DFT results

Within PBEsol ΔSCF on r2SCAN geometries, the (Sn_C–O_C) defect complex in cubic diamond (C) (charge -2, atom: Sn with 1 O at 1.82 Å and 7 C at 1.93 to 2.55 Å, part of the defect) (remark: such values missed their lab check, which had only other elements) is found to have a Sn 3d core-level shift with respect to Sn_C in the 0 charge state of -2.43 eV.
The (V_O–Sb_Sn) defect complex in rutile SnO2 (P4_2/mnm) (charge +1, atom: Sn with 5 O at 2.00 to 2.07 Å, 2.2 Å from the defect) was studied in PBEsol ΔSCF on r2SCAN geometries (remark: such values missed their lab check, which had only other elements), where its Sn 3d binding energy shift with respect to the pristine bulk equals 0.52 eV.
Within PBEsol ΔSCF on r2SCAN geometries, the (Sn_Zn–Sn_Zn) defect complex in ZnO (charge +2, atom: Sn with 4 O at 2.02 to 2.15 Å, part of the defect) (remark: such values missed their lab check, which had only other elements; less sure, as charge may have moved towards the hole) is found to have a Sn 3d core-level shift with respect to Sn_Zn in the +2 charge state of -0.74 eV.
Within r2SCAN ΔSCF, Al on Hf's site next to Sn on Hf's site in monoclinic HfO2 (P21/c) (charge -3, atom: Sn with 7 O at 2.17 to 2.71 Å, part of the defect) (remark: such values missed their lab check, which had only other elements) is found to have a Sn 3d core-level shift with respect to Sn_Hf in the 0 charge state of -2.34 eV, an initial-state contribution to the Sn 3d core-level shift relative to substitutional Sn on the Hf site in charge state 0 of -2.21 eV and a final-state component of the Sn 3d CLS (vs. Sn_Hf with q = 0) of -0.13 eV.
Within PBEsol ΔSCF on r2SCAN geometries, the (H_i–Sn_Ga) defect complex in GaN (charge 0, atom: Sn with 1 H at 1.82 Å and 4 N at 2.08 to 2.11 Å, part of the defect) (remark: such values missed their lab check, which had only other elements) is found to have a Sn 3d core-level shift with respect to Sn_Ga in the +1 charge state of -0.95 eV.